{"formula": "α-cristobalite SiO₂(101) slab with 4.9 single Si–OH groups per square nanometer of surface", "case": "reaction Y-O-H* + ZrCl4 → Y-O-ZrCl3* + HCl (next cycle's ligand exchange; following O-H* + YCp3 → O-Y(C5H5)2* + CpH and then O-Y(C5H5)2* + H2O → O-Y(C5H5)(OH)* + CpH and then O-Y(C5H5)(OH)* + H2O → O-Y(OH)2* + CpH; the grafted Y is bonded to three O and one OH of the surface), simulation cell of area 1.63 nm²", "xc": "r2SCAN+rVV10", "remark": "a surface group had already gained or lost an atom, unlike in the equation; the starting fragment isn't quite the equation's", "equilibrium length of the product's newly created Zr-O bond [Å]": 1.83}